Computed values

crystal; system; method; remark; energy with respect to bulk rutile (P42/mnm) and gas-phase HF at 0 K [meV per cation]
freestanding (101)-oriented rutile TiO2 (P42/mnm) film 6 cation layers thick; 2 adsorbed HF per face in a 2×1 cell (50 Å²); one-shot HSE06 on r²SCAN+rVV10 orbitals and geometries; "not checked against measurements; these methods wrongly put other TiO2 phases below rutile"; -5.7